{"formula": "initially bare TiN(100), after replacing 1.4 N per nm² by O", "case": "0.71 nm² cell", "xc": "r2SCAN+rVV10", "remark": "from a provisional projection", "initial-state average ICOHP of the back bonds to N left unbroken, for surface Ti that gains 1 added O neighbors [eV]": -3.45, "⟨ICOHP⟩ of intact Ti–N backbonds, after modification, surface Ti with 1 added O [eV]": -3.67}
{"formula": "previously adsorbate-free (10-10) face of AlN loaded with 1.1 HCl per square nanometer", "case": "0.93 nm² cell", "xc": "r2SCAN+rVV10", "remark": "from a provisional projection", "initial-state average ICOHP of the back bonds to N left unbroken, for surface Al that gains 1 added Cl neighbors [eV]": -6.41, "⟨ICOHP⟩ of intact Al–N backbonds, after modification, surface Al with 1 added Cl [eV]": -5.30}